Computed values

crystal & space group & case & functional & remark & result & experiment \\
\hline
gamma-copper monobromide & - & +2% [111] uniaxial strain, lateral dimensions fixed & PBEsol & doubtful & uniaxial tensile stress (negative in compression) 1.651 GPa & - \\
WAl$_{5}$ & P6$_{3}$22 & - & WC & doubtful: it includes the strain energy of another functional's geometry & formation enthalpy -0.16 eV per atom & - \\
Bi$_{2}$FeAlO$_{6}$ & R3 & (11$\bar{2}$0)-plane biaxial strain: +2.4%, cell clamped out of plane & PBE & doubtful & electron effective mass m* 7.63 m_e & - \\
YSc$_{2}$GaN$_{4}$ & R$\bar{3}$m & - & WC & - & electron effective mass m* 0.31 m_e & - \\
θ-Al2O3 & C2/m & +1% uniaxial strain along [010] & r2SCAN & - & lowest optical phonon frequency at Γ (imaginary shown as negative) 202.5 cm⁻¹ & - \\
27R-carborundum & R3m & +1.5% [1$\bar{1}$00] uniaxial strain, lateral dimensions fixed & PBE & - & average nearest-neighbor distance 1.902 Å; min. C–1NN distance 1.902 Å; largest C–ligand distance in the first coordination shell 1.914 Å & - \\
Ga7N2As5 & R3m & - & SevenNet-l3i5 (machine-learned potential) & - & Voigt–Reuss–Hill shear modulus 23.57 GPa; Young's modulus (Voigt–Reuss–Hill average) 63.21 GPa; c$_{11}$ 95.17 GPa; c$_{12}$ 58.37 GPa; c$_{13}$ 38.07 GPa; c$_{33}$ 138.5 GPa & - \\
cubic perovskite yttrium monoaluminate & - & 10 GPa & GW (G0W0 from PBE) & - & computed minimum direct band gap 5.348 eV & - \\
SnGeSi & Imm2 & - & r2SCAN & - & a 4.130 Å; cell length b 4.165 Å; unit-cell parameter c 17.81 Å; mass per unit volume 4.757 g/cm3; average nearest-neighbor distance 2.500 Å; min. Ge–1NN distance 2.468 Å & - \\
Sr$_{2}$ZrGeO$_{6}$ & Fm$\bar{3}$m & in the unit cell of Sr$_{2}$ZrSnO$_{6}$ & PBEsol & - & average nearest-neighbor distance 2.168 Å; average of the 6 shortest interatomic distances from the Ge site 1.967 Å & - \\
Al2AsP & P3m1 & -1.5% biaxial strain in the (10-10) plane & SevenNet-0 (machine-learned potential) & - & volume 21.8 Å^3/atom & - \\
TiVMnNi & P4mm & - & PBEsol & - & mass per unit volume 7.230 g/cm3; average nearest-neighbor distance 2.486 Å; a 2.918 Å; unit-cell parameter c 5.728 Å; average of the 14 shortest interatomic distances from the Ni site 2.692 Å & - \\
AuZnH$_{2}$ & P4/mmm & - & PBEsol & - & density of electronic states g(E) within roughly 0.2 eV on either side of the Fermi level 0.145 states/eV per atom & - \\
TiNbO$_{4}$ & Cmmm & - & PBEsol & - & volume 11.0 Å^3/atom & - \\
ordered Cd$_{0.375}$Zn$_{0.625}$S$_{0.625}$Se$_{0.375}$ & Cm & +1.6% [010] uniaxial strain, lateral dimensions fixed & SevenNet-0 (machine-learned potential) & - & strain energy 1.537 meV per atom; uniaxial tensile stress (negative in compression) 1.287 GPa & - \\
barium tritelluride & P$\bar{4}$2$_{1}$m & under uniaxial strain of +2.4% in the [100] direction & PBE & - & strain energy 1.510 meV per atom; uniaxial tensile stress (negative in compression) 0.554 GPa & - \\
Pb2SnS2Se & I4mm & +1.5% uniaxial strain along [100] & MACE-MPA-0 (machine-learned potential) & - & volume 27.7 Å^3/atom & - \\
SnBi$_{5}$ & P$\bar{6}$2m & - & MACE-MPA-0 (machine-learned potential) & without LO-TO splitting & maximum zone-center phonon frequency (no LO-TO splitting) 62 cm⁻¹ & - \\
Zn$_{3}$S$_{2}$Se & P3m1 & (11$\bar{2}$0)-plane biaxial strain: +2.4%, cell clamped out of plane & LDA & - & hole effective mass m$_{h}$* harmonically averaged over directions 0.274 m_e & - \\
Si$_{3}$Ge$_{2}$Sn & Imm2 & under biaxial strain of +1% in the (001) plane & PBE & - & a 4.102 Å; cell length b 4.108 Å; unit-cell parameter c 17.16 Å; mass per unit volume 3.999 g/cm3; average nearest-neighbor distance 2.470 Å; min. Sn–1NN distance 2.589 Å & - \\
ordered Sn$_{0.75}$Si$_{0.25}$O$_{2}$ & R$\bar{3}$ & - & rigid-ion Morse (force field) & - & Voigt–Reuss–Hill shear modulus 111.8 GPa; Young's modulus (Voigt–Reuss–Hill average) 291.6 GPa; c$_{11}$ 448.6 GPa; c$_{12}$ 188.1 GPa; c$_{13}$ 124.1 GPa; c$_{33}$ 468.2 GPa & - \\
cobaltous chloride & C2/m & - & LDA & - & net magnetization 0.00 μB/atom & - \\
body-centered cubic elemental barium & - & - & PBEsol & - & Poisson's ratio from the Hill-averaged bulk and shear moduli 0.222 & Poisson's ratio 0.28 (bcc, polycrystal, derived from measured elastic moduli) \\
CoNiIn2 & P4/mmm & +2% biaxial strain in the (100) plane & PBE & - & density of electronic states g(E) within roughly 0.2 eV on either side of the Fermi level 0.565 states/eV per atom; average Fermi velocity 4.606 10⁵ m/s; spin polarization P close to the Fermi level 0.62 %; maximum local spin moment 0.514 μ_B & - \\